Compound & Symmetry & Case & Method & Remark & Result \\
\hline
Ca₃Cu₃Ga₆Sn₂Si & C2 & under 3 GPa & r2SCAN meta-GGA & - & unit cell dimension a 5.854 Å; cell length b 10.82 Å; lattice constant c 9.345 Å; D_calc 5.861 g/cm^3; mean NN distance 2.606 Å; minimum distance from Ga to its nearest neighbors 2.420 Å \\
C₁₄H₈S₂ & P2₁/c & under 4 GPa & HSE06+D3 & - & unit cell dimension a 16.31 Å; cell length b 7.001 Å; lattice constant c 7.746 Å; D_calc 1.810 g/cm^3; mean NN distance 1.211 Å; minimum distance from S to its nearest neighbors 1.705 Å \\
titanium vanadium tin sulfide (TiVSn₂S₈) & P2/m & - & r2SCAN+D3(BJ) & - & unit cell dimension a 5.711 Å; cell length b 7.019 Å; lattice constant c 6.229 Å; D_calc 3.942 g/cm^3; mean NN distance 2.440 Å; cell angle beta (conventional cell) 90.71 ° \\
C₁₂Cl₈N₄S₂ & C2/m & - & HSE06+D3 & - & unit cell dimension a 10.06 Å; cell length b 6.939 Å; lattice constant c 13.28 Å; D_calc 1.964 g/cm^3; mean NN distance 1.484 Å; cell angle beta (conventional cell) 91.42 ° \\
AlSiO₃ & P3̄1m & - & HSE06 hybrid DFT & - & unit cell dimension a 4.710 Å; lattice constant c 5.586 Å; D_calc 3.190 g/cm^3; mean NN distance 1.706 Å; minimum distance from O to its nearest neighbors 1.660 Å; d_max from O to its first coordination shell 1.660 Å \\
Au-Co compound Au₅Co & Cmmm & nonmagnetic calculation & DFT (PBEsol) & doubtful & unit cell dimension a 4.072 Å \\
Ca-Pt-Zn compound Ca₂Pt₂Zn & Immm & - & r2SCAN meta-GGA & - & unit cell dimension a 4.219 Å; cell length b 5.688 Å; lattice constant c 8.690 Å; D_calc 8.531 g/cm^3; mean NN distance 2.749 Å \\
Au3AgIn3Sb2 & I-4m2 & -1% biaxial strain in the (110) plane & r2SCAN meta-GGA & - & unit cell dimension a 4.735 Å; lattice constant c 19.23 Å; D_calc 9.917 g/cm^3; mean NN distance 2.814 Å; minimum distance from Sb to its nearest neighbors 2.837 Å; d_max from Sb to its first coordination shell 3.396 Å \\